Simulation summary

Task: estimate the rev-vdW-DF2 result for a 3-monolayer MoSe₂ film with AbA–BcB–CaC stacking order (stacking sequence read from the bottom up, capital letters denote anions) (remark: not checked against measurements; sensitive to the choice of valence shells).
Answer: interlayer binding energy per interface 22.58 meV/Å²

Q: What does r2SCAN+rVV10 give for 6-layer MoS₂ in AbA BcB AbA CaC BcB CaC stacking (stacking sequence read from the bottom up, capital letters denote anions) (remark: not checked against measurements)?
A: The interlayer binding energy per interface is 22.18 meV/Å².

Q: What does rev-vdW-DF2 give for a 5-layer stack of WSe₂ in AbA BcB CaC AcA BaB stacking (stacking sequence read from the bottom up, capital letters denote anions) (remark: not checked against measurements; sensitive to the choice of valence shells)?
A: The interlayer binding energy per interface is 22.64 meV/Å².

Task: estimate the optB86b-vdW result for a bilayer of α-In2Se3-type Al2Se3 (fourfold side down) sliding from AbBcA BaAcB to AbBcA CbBaC stacking (stacking sequence read from the bottom up, capital letters denote anions) (remark: not checked against measurements; rough, as the gap is nearly or fully closed; sensitive to the choice of valence shells).
Answer: interlayer binding energy (in AbBcA BaAcB stacking) 19.67 meV/Å² and peak interlayer shear stress (out of AbBcA BaAcB stacking) 283 MPa

Q: What does optB86b-vdW give for 1L-ZrSe₂ on polar 1L-CuBiP₂Se₆ (cells: √3×√3 on 1×1, rotation: 30°, strained to fit: polar layer, its dipole: away from ZrSe₂, its contact side: without Cu) (remark: not checked against measurements; sensitive to the choice of valence shells)?
A: The interlayer binding energy Eb is 22.04 meV/Å² and the vertical separation between the closest atomic planes of neighboring layers is 3.070 Å.

Task: estimate the r2SCAN+rVV10 result for a 6-layer stack of BN in Ab Bc Ab Ca Bc Ca stacking (stacking sequence read from the bottom up, capital letters denote anions) (remark: not checked against measurements).
Answer: interlayer binding energy per interface 21.71 meV/Å²

Q: What does LDA give for a bilayer of GaSe-type Ga2SSe (Se-Ga-Ga-S from the bottom) on GaS sliding from AbbA BaaB to AbbA CbbC stacking (stacking sequence read from the bottom up, capital letters denote anions, lattice-matched by strain) (remark: not checked against measurements; the LDA lacks long-range dispersion)?
A: The interlayer binding energy (in AbbA BaaB stacking) is 8.62 meV/Å².

Task: estimate the optB86b-vdW result for a bilayer of GaSe-type Ga2SSe (Se-Ga-Ga-S from the bottom) on GaSe sliding from AbbA BaaB to AbbA CbbC stacking (stacking sequence read from the bottom up, capital letters denote anions, lattice-matched by strain) (remark: not checked against measurements; sensitive to the choice of valence shells).
Answer: interlayer binding energy (in AbbA BaaB stacking) 18.76 meV/Å², interlayer sliding barrier for sliding away from AbbA BaaB stacking 13.44 meV per unit cell, sliding barrier per area (out of AbbA BaaB stacking) 1.118 meV/Å², energy barrier for interlayer sliding away from AbbA CbbC stacking 13.43 meV per unit cell and peak interlayer shear stress (out of AbbA BaaB stacking) 254 MPa

Task: estimate the optB86b-vdW result for a 4-layer stack of H-MoTe2 in AbA BcB AbA BcB stacking (stacking sequence read from the bottom up, capital letters denote anions) (remark: not checked against measurements; sensitive to the choice of valence shells).
Answer: interlayer binding energy per interface 24.87 meV/Å²

Task: estimate the LDA result for a 4-layer stack of GaS in AbbA BccB CaaC AccA stacking (sites lettered from the bottom, anions in capitals) (remark: not checked against measurements; the LDA lacks long-range dispersion).
Answer: interlayer binding energy per interface 8.46 meV/Å²